DFT results

| Crystal | Symmetry | Case | Method | Remark | Result |
|---|---|---|---|---|---|
| Al2CTe | Pna21 | (110) surface, another cut | r²SCAN | may be polar | surface energy 0.94 J/m2 |
| orthorhombic Cu8Si | Cmcm, no. 63 | - | r2SCAN+rVV10 | - | formation energy from the elements -0.04 eV/atom |